At the r2SCAN level, Nd<sub>2</sub>NiRhC<sub>4</sub> [Pmm2] shows a volume of 14 Å³ per atom. According to PBE, CsRh<sub>2</sub>Si<sub>2</sub> [I4/mmm] has a volume of 25 Å³ per atom. At the r2SCAN level, RuIr2Zn [I-4m2] shows a volume of 14 Å³ per atom. At the r2SCAN+rVV10 level, rubidium tetrabromopalladate [P4/mmm] shows a volume of 36 Å³ per atom. At the r2SCAN level, lutetium oxysulfide [P-3m1] shows a volume of 15 Å³ per atom. At the r2SCAN level, TlBi(PO<sub>4</sub>)<sub>2</sub> [I-4] shows a volume of 11 Å³ per atom. According to r2SCAN, CsLiWO4 [P31c] has a volume of 20 Å³ per atom. According to r2SCAN, Cu<sub>7</sub>Hg<sub>2</sub>Ga<sub>7</sub>Cl<sub>32</sub> [P1] has a volume of 27 Å³ per atom.